crystal	symmetry	case	method	remark	result
bixbyite In<sub>2</sub>O<sub>3</sub>	Ia-3	Au<sub>In</sub>, In site, CN = 6 (O), d<sub>avg</sub> = 2.18 Å, M = 0 μB (q = +2), 1 μB (q = +1)	DFT-HSE06	one charge is never the lowest (negative U); the carrier changes its orbital on the way; from an extrapolated curve; such barriers missed their lab check, and real ones can be far lower	classical electron-capture energy barrier from the crossing of the configuration-coordinate curves, initial charge +2 0.00 eV
the reaction Ni(iPr-amd)2* → Ni(CH3CH(CH3)NC(CH2)NCH(CH3)CH3)(iPr-amd)* + H* on Ni/Si-terminated NiSi(111) precovered with 3.9 I per nm²	-	1.54 nm² cell, iPr-amd: N,N'-diisopropylacetamidinate	rev-vdW-DF2	this method missed its lab check on clean surfaces' barriers; the barrier may be too high, as the path starts above the reactants' lowest state; it binds differently on the clean surface	coverage-induced shift of the transition-state energy from its clean-surface value, both relative to the gas phase 2.78 eV
amorphous In-Ga oxide (In:Ga = 1:1)	-	O atom (neighbours Ga at 2.00 Å (which has 4 O), In at 2.15 Å (5 O), In at 2.24 Å (6 O), In at 2.39 Å (6 O); 2.19 Å from the defect) at an O vacancy (charge +2; the missing O was bonded to 1 In and 3 Ga; nearest metals Ga at 2.2 Å, Ga at 2.3 Å, Ga at 2.3 Å, In at 2.7 Å and Ga at 3.0 Å)	DFT-r2SCAN	not checked against measurements; a learned potential made the glass; without the cell's charged background, about 0.2 eV higher per unit of positive charge; with the core hole its sign may differ	initial-state O 1s core-level binding energy shift relative to the O average in the defect-free film 0.53 eV; ΔE<sub>B</sub>(O 1s, initial state) with respect to the same site in the defect-free cell 0.84 eV
cubic GaAs	-	(Si<sub>As</sub>–Mg<sub>Ga</sub>) defect complex, charge state 0	DFT-r2SCAN	such values missed their lab check, which had only other elements; one k-point can split like atoms by about 0.3 eV	Ga 2p binding-energy shift from the defect-free crystal in the initial-state approximation (average of 3 atoms 3.0 Å from the defect center) -0.31 eV; Ga 2p binding-energy shift from the defect-free crystal in the initial-state approximation (average of 2 atoms 4.3 Å from the defect center) -0.14 eV; Ga 2p binding-energy shift from the defect-free crystal in the initial-state approximation (average of 3 atoms 5.2 Å from the defect center) -0.03 eV
interstitial O near the a-HfO<sub>2</sub>/a-Al<sub>2</sub>O<sub>3</sub> interface	-	depth of 5.1 Å in amorphous Al<sub>2</sub>O<sub>3</sub> from interface 2, 2 O neighbor(s) in charge state +2, 3 Al neighbor(s) in charge state -2	DFT-HSE06	one site in one model; a metastable level; its depth differs with its charge; this method missed its lab check	+2/+1 CTL referenced to the VBM of amorphous HfO<sub>2</sub> 1.02 eV; separation between the amorphous HfO<sub>2</sub> conduction-band edge and the +2/+1 trap level, E<sub>C</sub> − E<sub>t</sub> 4.53 eV; +2/+1 CTL referenced to the VBM of amorphous Al<sub>2</sub>O<sub>3</sub> 0.89 eV; separation between the amorphous Al<sub>2</sub>O<sub>3</sub> conduction-band edge and the +2/+1 trap level, E<sub>C</sub> − E<sub>t</sub> 4.55 eV
reaction CoCl2 + (CH3)2NNH2 → Co(CH3N(CH3)NH)Cl + HCl in the gas phase	-	-	r2SCAN-D4//ωB97X-D3(BJ)	the same calculation in ωB97M-V missed its lab check on transition metals' reaction enthalpies	298 K reaction enthalpy 46.9 kJ/mol
gaseous MnCp(CO)(PF3)⁺	-	quartet, cation of: carbonyl(cyclopentadienyl)(trifluorophosphine)manganese	r2SCAN-D4//ωB97X-D3(BJ)	a ground state's spin is unsure	spin-state splitting E<sub>sextet</sub> − E<sub>quartet</sub> (no ZPE) 0.61 eV
4H-SiC (P63mc) doped with 7.6×10²⁰ cm⁻³ Mn (1.56% of the Si sublattice)	-	periodically repeated neutral dopants, k site coordinated by 4 C, r2SCAN lattice constants of the pristine host, site symmetry 3m, no SOC	LAK on r2SCAN geometries	not checked against measurements; another form is close in energy, and other methods may prefer it	computed mean energy of the second-lowest majority-spin Mn d gap level relative to the VBM 1.67 eV; computed bottom of the second-lowest majority-spin Mn d level in the gap (above the valence band edge) 1.59 eV; computed top of the second-lowest majority-spin Mn d level in the gap (above the valence band edge) 1.73 eV; filling of the second-lowest in-gap Mn d level (majority spin) 0.0 %; share on Mn of the second-lowest majority-spin Mn d level in the gap 54 %
α-Al<sub>2</sub>O<sub>3</sub>(0001) slab with a fluorinated surface holding 10.2 F per nm²	-	ligand transfer F* + AlCl(CH3)2 → Cl* + AlF(CH3)2, which hands Cl to a top Al atom (originally bonded to 2 O and 2 F; already with 1 Cl in place of as many F), surface unit cell of 1.37 nm²	r2SCAN+rVV10	the starting surface has a lower form	d(Cl–Al) of the new bond in the product 2.23 Å
H interstitial defect near the HfO<sub>2</sub>–GaN(0001) interface	-	interface 2: amorphous HfO<sub>2</sub> on the (000-1) N-terminated face of GaN, site 4.6 Å into the HfO<sub>2</sub>, bonded to 1 O at q = +1, to 3 Hf at q = -1	HISS	one site in one model; the H stays a proton, with its electrons on the stack's own atoms; not converged with the cell's size; the same calculation in HSE06 missed its lab check	Hubbard U of the defect level, U_eff, with q = 0 as the middle charge state -2.09 eV
hydroxylated (-111)-oriented monoclinic HfO<sub>2</sub> surface with 2.3 × 10¹⁴ terminal and 2.3 × 10¹⁴ bridging OH per cm²	-	band of the bend of OH bonded to two Hf (the lower in wavenumber of 2 such; one mode per cell) at the reacting site before the step O-H* + Ru(EtCp)(dmpd) → O-Ru(EtCp)* + Hdmpd (dmpd = 2,4-dimethylpentadienyl), 1.3 nm² supercell	rev-vdW-DF2	not checked against measurements	infrared intensity per cell for polarization perpendicular to the surface 29 km/mol
gas-phase dissociative electron attachment e⁻ + CuCp(OH2) → CuCp⁻ + H2O	-	-	CCSD(T)//ωB97X-D3(BJ)	not checked against measurements; a structure keeps a stray imaginary mode	0 K thermochemical limit for the reaction 0.18 eV